Simulation summary

## reaction of Al(C₂H₅)₂(OH) with H₂O to form Al(C₂H₅)(OH)₂ and C₂H₆ in the gas phase
ωB97X-D3(BJ) results
Al-O distance (new bond, first product): 1.70 Å
BO_Mayer(Al–O) of the new bond in product 1: 1.22
q_Hirshfeld(Al) in product 1: 0.65 e
r_H–C (new bond in product 2): 1.10 Å
Mayer bond order between the newly bonded H and C atoms in the second product: 0.98

## clean Si(001)-2×1 apart from a top layer of Ge, reaction SnH2* → SnH* + H* (decomposition of an adsorbed fragment; the group's H moves to a surface Ge atom that is bonded to its site) bridging neighbouring atoms of two dimers in one row (Ge and Ge), periodic cell with a 2.36 nm² cross section
RPBE//r2SCAN+rVV10 results
remark: r2SCAN+rVV10 missed its lab check on barriers; the reference surface relaxed to a lower form
energy barrier: 0.53 eV
backward energy barrier: 0.80 eV

## orthorhombic nickel monosilicide [Pnma, #62], randomly distributed substitutional V on Ni sites, defect site fraction 3.1/100 overall, 6% on Ni sites, FM initial guess, static ions, mean over x, y and z, σ = σ_↑ + σ_↓
PBEsol + Kubo-Greenwood results
remark: spin mixing could raise it
ρ_res: 93.5 uOhm cm
concentration-normalised residual resistivity of the defects: 30 μΩ cm per % of sites

## inward phosphorus diffusion at Mo₃Si(110) (Si-terminated), 1.5 P atoms per nm², from the lowest-energy adsorption site to the lowest-energy subsurface site at depth ≤ 2.15 Å
RPBE on rescaled rev-vdW-DF2 geometries results
remark: not checked against measurements; the saddle leads to a state with a displaced host atom
overall activation barrier Ea (not ZPE-corrected): 3.04 eV

## adsorbate-free β-Si₃N₄(0001), N atom (in C8H19N2Si; bonded to C and Si, and to Si of the surface; N-C 1.49 Å, N-Si 1.75 Å, N-surface Si 1.71 Å) of reacted SiH2(NHtBu)2 (split into C8H19N2Si (on N and Si), H (on Si) and 2 × H (on N)), adsorbed at a surface density of 0.67 × 10¹⁴ per cm²
r2SCAN ΔSCF on r2SCAN+rVV10 geometries results
remark: not checked against measurements; the surface is metastable, as it has a lower form; other products may be lower
core-level N 1s binding-energy shift (relative to N bonded to H, C and Si in gaseous SiH2(NHtBu)2): -0.56 eV
initial-state part of the N 1s shift (relative to N bonded to H, C and Si in gaseous SiH2(NHtBu)2): 1.02 eV
final-state (screening) part of the N 1s shift (relative to N bonded to H, C and Si in gaseous SiH2(NHtBu)2): -1.58 eV

## interface model of orthorhombic Hf₀.₅Zr₀.₅O₂(100) on a-SiO₂, Si atom (bonded to 3 O at 1.62 to 1.63 Å and 1 Si at 2.40 Å; 1.2 Å from the defect's centre; 2.9 Å into the amorphous SiO2 from the interface) at an O vacancy (charge 0; 1.9 Å into the amorphous SiO2 from the interface) in a stack
HSE06 ΔSCF results
remark: atoms' shifts narrowly missed their lab check; one small model of the interface; the alloy is an ordered stand-in; the frozen core made Si's shifts 12% too large in test molecules
silicon 2p binding energy minus its average over the interior of the amorphous SiO₂ lacking the defect: -0.61 eV

## Au(111) with no preadsorbed species, band of the symmetric Si-C stretch of CH3 bonded to Si (one mode per cell) at the reacting site after the step SiMe3(NMe2) → SiMe3* + NMe2*, lateral cell size 1.2 nm²
r2SCAN+rVV10 results
remark: the real surface's full reconstruction is left out; the product may have lower forms
avg. bond length (stretching bonds): 1.874 Å
Cartesian interatomic force constant along the bond: 13.9 eV/Å²

## single Co adatom on Mo(110) with Cu in a quarter of its top layer
DFT-PBEsol results
remark: not checked against measurements; functionals disagree on its spin; the added element's arrangement is assumed
adatom migration barrier for hopping in the most favorable direction: 0.762 eV
Ea (exchange mechanism, adatom with surface atom): 0.798 eV

## pristine Si(100) in the p(2×2) asymmetric-dimer structure, one impact of a neutral 50 eV Kr atom, normal incidence, impact parameter 1.79 Å to a topmost Si and 0.84 Å to a second Si 1.4 Å below the top, T = 0 K
DFT-r2SCAN results
remark: not checked against measurements; a longer run might end differently; not converged with the k-mesh; one trajectory, not a mean
permanent energy change of the relaxed substrate and any sputtered or scattered species at rest, referenced to the unbombarded substrate and free projectile: 9.20 eV

## Ga₂O₃ in the amorphous phase, interstitial H (charge 0; as a hydroxyl; nearest metals Ga at 2.1 Å, Ga at 2.4 Å, Ga at 2.6 Å, Ga at 2.9 Å and Ga at 3.4 Å)
DFT-HSE06 results
remark: not checked against measurements; a learned potential made the glass
energy of this form relative to the mean of the charge states either side, positive when it is never stable, counting only the hydride at -1: 1.21 eV

## Mo atom dissolved interstitially in amorphous Ge₂As₃Se₅, q = +3, midgap Fermi level, mean over the most stable site in each supercell
r2SCAN+rVV10 on r2SCAN geometries results
remark: not checked against measurements; a learned potential made the glass; the guest binds to a flaw of the glass in some cells
formation energy in the Mo-rich limit (bulk Mo reference): 1.83 eV
formation energy with μ_Mo set to the energy of an isolated Mo atom: -4.15 eV

## Ir(111) with no preadsorbed species, band of the bend of CH bonded to two C and Pt (mixed with the C-C stretch of CH bonded to two C and Pt; the highest in wavenumber of 4 such; one mode per cell) at the reacting site after the step Pt(MeCp)Me3 → Pt(MeCp)Me2* + Me*, lateral cell size 1.0 nm²
DFT-PBEsol results
remark: not checked against measurements; other bonds also changed, which the equation doesn't show; the product may have lower forms
surface-normal component of the infrared intensity per cell: 0.0 km/mol